DFT results

Calculations on the gas-phase reaction MoCp2 + Si(NH2)4 → MoH(NHSi(NH2)3)Cp2 (second reactant: a molecular model of an amino group; surface modeled: silicon nitride) with ωB97X-D3(BJ) yield a H···N distance for the cleaved bond in the product of 2.39 Å, a H–N Mayer bond order in the product (broken bond) of 0.00, a Mo–H internuclear separation for the product's new bond of 1.66 Å, a product Mayer bond order for the newly created Mo–H bond of 0.82, a Mo–N internuclear separation for the product's new bond of 2.09 Å and a product Mayer bond order for the newly created Mo–N bond of 0.80.
Calculations on the gas-phase reaction C6H5NH2 + cyclo[OSiH2OSiH2] → C6H5NHSiH2OSiH2OH (second reactant: a molecular model of a siloxane ring of two Si; surface modeled: silica) with ωB97X-D3(BJ) yield a reacting H-N bond length in reactant 1 of 1.01 Å, a H–N Mayer bond order in the first reactant (reacting bond) of 0.98, a r(Si-O) for the reacting bond of reactant 2 of 1.68 Å, a second-reactant Mayer bond order for the Si–O bond that undergoes reaction of 1.06 and a second reactant's Hirshfeld charge on the reaction-site silicon atom of 0.5 e.
With ωB97X-V, we obtain for the transition state of the gas-phase addition MoOF4 + NH3 → Mo(NH2)(OH)F4 (singlet path) a H-N distance (breaking bond) of 1.48 Å, a Mayer bond order for the H-N bond being cleaved of 0.26, a r(Mo–N) for the bond being formed of 2.12 Å, a Mayer bond order of the forming Mo-N bond of 0.87, a r(H–O) for the bond being formed of 1.09 Å and a Mayer bond order of the forming H-O bond of 0.65.
Calculations on the reactant complex of the gas-phase addition WO2Cl2 + N2H4 → WO(NH2NH)(OH)Cl2 (singlet) with ωB97X-D3(BJ) yield a H-N internuclear distance for the bond broken in going from reactants to products of 1.02 Å, a H–N Mayer BO (bond cleaved in the reaction) of 0.98, a r(W–N) for the bond made in the reaction of 2.25 Å, a Mayer bond order for the tungsten–nitrogen bond established in the course of the reaction of 0.53, a r(H–O) for the bond made in the reaction of 2.49 Å and a Mayer bond order for the hydrogen–oxygen bond established in the course of the reaction of 0.00.
Calculations on the product complex of the gas-phase protolysis Ir(Me-amd)(CO)2 + N2H4 → Ir(NH2NH)(CO)2 + HMe-amd (singlet; HMe-amd: N,N'-dimethylacetamidine, Me-amd: N,N'-dimethylacetamidinate) with ωB97X-D3(BJ) yield a r(H–N) for the bond made in the reaction of 1.03 Å and a Mayer bond order for the hydrogen–nitrogen bond established in the course of the reaction of 0.92.
With ωB97X-D3(BJ), we obtain for the reactant complex of the gas-phase reaction Si(CH3)3(NHSi(CH3)3) + HOSiH2OSiH2OH → Si(CH3)3(OSiH2OSiH2OH) + Si(CH3)3(NH2) (singlet; second reactant: a molecular model of a pair of neighbouring silanols; surface modeled: silica) a r(H–N) for the bond made in the reaction of 1.86 Å and a Mayer bond order for the hydrogen–nitrogen bond established in the course of the reaction of 0.11.
Calculations on the transition state of the gas-phase silylation Nb(N(CH3)2)5 + SiH4 → Nb(N(CH3)2)4(SiH3) + HN(CH3)2 (on the S = 0 spin surface) with ωB97X-D3(BJ) yield a r(H–N) for the bond being formed of 1.40 Å and a Mayer bond order of the forming H-N bond of 0.28.
Calculations on the transition state of the gas-phase silylation SiH3N(CH3)2 + SiH2Cl2 → SiH3SiHCl2 + HN(CH3)2 (singlet path) with ωB97X-D3(BJ) yield a r(H–N) for the bond being formed of 1.06 Å and a Mayer bond order of the forming H-N bond of 0.77.
With ωB97X-D3(BJ), we obtain for the transition state of the gas-phase reaction CoCp(CO) + SiH3NHSiH3 → CoH(N(SiH3)2)Cp(CO) (triplet path; second reactant: a molecular model of an imide bridge; surface modeled: silicon nitride) a H-N distance (breaking bond) of 1.71 Å, a Mayer bond order for the H-N bond being cleaved of 0.15, a r(Co–H) for the bond being formed of 1.47 Å, a Mayer bond order of the forming Co-H bond of 0.69, a r(Co–N) for the bond being formed of 1.93 Å and a Mayer bond order of the forming Co-N bond of 0.71.
Calculations on the transition state of the gas-phase addition Mo((CH3)3CN)2(N(CH3)2)2 + NH3 → Mo((CH3)3CNH)((CH3)3CN)(N(CH3)2)2(NH2) (on the S = 0 spin surface) with ωB97X-D3(BJ) yield a H-N distance (breaking bond) of 1.37 Å, a Mayer bond order for the H-N bond being cleaved of 0.40, a r(Mo–N) for the bond being formed of 2.36 Å, a Mayer bond order of the forming Mo-N bond of 0.54, a r(H–N) for the bond being formed of 1.21 Å and a Mayer bond order of the forming H-N bond of 0.49.
With ωB97X-D3(BJ), we obtain for the reactant complex of the gas-phase reaction Ru(chd)(CO)2 + Si(NH2)(OSiH3)3 → RuH(NHSi(OSiH3)3)(chd)(CO)2 (singlet; second reactant: a molecular model of an amino group on oxide; surface modeled: silicon oxynitride; chd: 1,3-cyclohexadiene) a H-N internuclear distance for the bond broken in going from reactants to products of 1.01 Å, a H–N Mayer BO (bond cleaved in the reaction) of 0.93, a r(Ru–H) for the bond made in the reaction of 5.06 Å, a Mayer bond order for the ruthenium–hydrogen bond established in the course of the reaction of 0.00, a r(Ru–N) for the bond made in the reaction of 4.57 Å and a Mayer bond order for the ruthenium–nitrogen bond established in the course of the reaction of 0.02.
With ωB97X-D3(BJ), we obtain for the product complex of the gas-phase reaction Hf(N(CH3)2)3Cp + cyclo[NHSiH2NHSiH2] → Hf(cyclo[NSiH2NHSiH2])(N(CH3)2)2Cp + HN(CH3)2 (singlet; second reactant: a molecular model of a silazane ring of two Si; surface modeled: silicon nitride) a r(H–N) for the bond made in the reaction of 1.02 Å and a Mayer bond order for the hydrogen–nitrogen bond established in the course of the reaction of 0.91.
Calculations on the reactant complex of the gas-phase silylation Cu(iPr-amd) + SiH4 → Cu(SiH3) + HiPr-amd (singlet; HiPr-amd: N,N'-diisopropylacetamidine, iPr-amd: N,N'-diisopropylacetamidinate) with ωB97X-D3(BJ) yield a r(H–N) for the bond made in the reaction of 3.26 Å and a Mayer bond order for the hydrogen–nitrogen bond established in the course of the reaction of 0.00.
Calculations on the gas-phase reaction NH3 + cyclo[CH2SiH2CH2SiH2] → CH3SiH2CH2SiH2NH2 (second reactant: a molecular model of a carbosilane ring of two Si; surface modeled: a low-k organosilicate) with ωB97X-D3(BJ) yield a H···N distance for the cleaved bond in the product of 4.54 Å, a H–N Mayer bond order in the product (broken bond) of 0.00, a H–C internuclear separation for the product's new bond of 1.10 Å, a product Mayer bond order for the newly created H–C bond of 0.94, a Si–N internuclear separation for the product's new bond of 1.73 Å and a product Mayer bond order for the newly created Si–N bond of 1.13.
With ωB97X-D3(BJ), we obtain for the transition state of the gas-phase reaction NH3 + SiF(OSiH3)3 → HF + Si(NH2)(OSiH3)3 (singlet path; second reactant: a molecular model of a fluoride; surface modeled: silica) a H-N distance (breaking bond) of 1.08 Å, a Mayer bond order for the H-N bond being cleaved of 0.78, a Si-F distance (breaking bond) of 2.37 Å, a Mayer bond order for the Si-F bond being cleaved of 0.24, a r(H–F) for the bond being formed of 1.49 Å and a Mayer bond order of the forming H-F bond of 0.19.
Calculations on the reactant complex of the gas-phase reaction Hf(N(CH3)2)4 + Si(NH2)4 → Hf(NHSi(NH2)3)(N(CH3)2)3 + HN(CH3)2 (singlet; second reactant: a molecular model of an amino group; surface modeled: silicon nitride) with ωB97X-D3(BJ) yield a r(H–N) for the bond made in the reaction of 2.68 Å and a Mayer bond order for the hydrogen–nitrogen bond established in the course of the reaction of 0.00.
Calculations on the gas-phase reaction CH3CH2SH + Si(NH2)4 → NH3 + Si(NH2)3(SCH2CH3) (second reactant: a molecular model of an amino group; surface modeled: silicon nitride) with ωB97X-D3(BJ) yield a r_H–N (new bond in product 1) of 1.01 Å, a BO_Mayer(H–N) of the new bond in product 1 of 1.00, a r_Si–S (new bond in product 2) of 2.13 Å, a Si-S Mayer BO (bond formed, product 2) of 1.13 and a Hirshfeld charge on Si in the second product of 0.41 e.
With ωB97X-D3(BJ), we obtain for the gas-phase reaction CH3CH2OH + Si(NH2)4 → NH3 + Si(NH2)3(OCH2CH3) (second reactant: a molecular model of an amino group; surface modeled: silicon nitride) a r_H–N (new bond in product 1) of 1.01 Å, a BO_Mayer(H–N) of the new bond in product 1 of 1.00, a r_Si–O (new bond in product 2) of 1.65 Å, a Si-O Mayer BO (bond formed, product 2) of 1.14 and a Hirshfeld charge on Si in the second product of 0.48 e.
Calculations on the reactant complex of the gas-phase reaction Ru(cyclo[CHCHCHCHN])(EtCp) + Si(OH)4 → Ru(OSi(OH)3)(EtCp) + cyclo[CHCHCHCHNH] (singlet; second reactant: a molecular model of a silanol, in a model with no Si-H; surface modeled: silica) with ωB97X-D3(BJ) yield a r(H–N) for the bond made in the reaction of 1.75 Å and a Mayer bond order for the hydrogen–nitrogen bond established in the course of the reaction of 0.07.
Calculations on the transition state of the gas-phase reaction Ti(N(CH3)2)4 + Si(OH)(NH2)3 → Ti(OSi(NH2)3)(N(CH3)2)3 + HN(CH3)2 (singlet path; second reactant: a molecular model of a silanol on nitride; surface modeled: silicon nitride) with ωB97X-D3(BJ) yield a r(H–N) for the bond being formed of 1.52 Å and a Mayer bond order of the forming H-N bond of 0.19.
With ωB97X-D3(BJ), we obtain for the gas-phase reaction NH3 + cyclo[OSiH2OSiH2] → NH2SiH2OSiH2OH (second reactant: a molecular model of a siloxane ring of two Si; surface modeled: silica) a reacting H-N bond length in reactant 1 of 1.01 Å, a H–N Mayer bond order in the first reactant (reacting bond) of 1.00, a r(Si-O) for the reacting bond of reactant 2 of 1.68 Å, a second-reactant Mayer bond order for the Si–O bond that undergoes reaction of 1.06 and a second reactant's Hirshfeld charge on the reaction-site silicon atom of 0.5 e.
With ωB97X-D3(BJ), we obtain for the gas-phase reaction Ru(chd)(CO)2 + Si(NH2)(OSiH3)3 → RuH(NHSi(OSiH3)3)(chd)(CO)2 (second reactant: a molecular model of an amino group on oxide; surface modeled: silicon oxynitride; chd: 1,3-cyclohexadiene) (remark: a species has a lower, rearranged form; the path may end in a higher isomer of the product) a H···N distance for the cleaved bond in the product of 3.67 Å, a H–N Mayer bond order in the product (broken bond) of 0.02, a Ru–H internuclear separation for the product's new bond of 1.60 Å, a product Mayer bond order for the newly created Ru–H bond of 0.76, a Ru–N internuclear separation for the product's new bond of 2.14 Å and a product Mayer bond order for the newly created Ru–N bond of 0.58.
With ωB97X-D3(BJ), we obtain for the reactant complex of the gas-phase reaction Zr(N(CH3)2)4 + HOSiH2OSiH2OH → Zr(OSiH2OSiH2OH)(N(CH3)2)3 + HN(CH3)2 (singlet; second reactant: a molecular model of a pair of neighbouring silanols; surface modeled: silica) a r(H–N) for the bond made in the reaction of 1.91 Å and a Mayer bond order for the hydrogen–nitrogen bond established in the course of the reaction of 0.07.
Calculations on the transition state of the gas-phase reaction RuO4 + SiH3NHSiH3 → RuO3(N(SiH3)2)(OH) (singlet path; second reactant: a molecular model of an imide bridge; surface modeled: silicon nitride) with ωB97X-D3(BJ) (remark: spin-contaminated) yield a H-N distance (breaking bond) of 1.34 Å, a Mayer bond order for the H-N bond being cleaved of 0.36, a r(Ru–N) for the bond being formed of 2.24 Å, a Mayer bond order of the forming Ru-N bond of 0.57, a r(H–O) for the bond being formed of 1.16 Å and a Mayer bond order of the forming H-O bond of 0.58.